Simulation summary

HfCoPtIn (R3m), neutral hafnium antisite on the cobalt site, 32-atom cell
functional: DFT-PBEsol
mean outward shift of the defect site's first shell of neighbours: 0.110 Å
largest shift of a host atom: 0.123 Å

Cd7ZnS2Se6 (Pm), neutral S vacancy (next to 4 Cd), 32-atom cell
functional: DFT-HSE06
mean outward shift of the defect site's first shell of neighbours: -0.206 Å
largest shift of a host atom: 0.749 Å

Hf2ZrNi4Si4 (C2/m), neutral Hf vacancy, 33-atom cell
functional: DFT-r2SCAN
mean outward shift of the defect site's first shell of neighbours: -0.039 Å
largest shift of a host atom: 0.152 Å

Zr6CoAs2 (P31m), neutral Zr vacancy (13-fold site), 27-atom cell
functional: DFT-r2SCAN
mean outward shift of the defect site's first shell of neighbours: -0.014 Å
largest shift of a host atom: 0.173 Å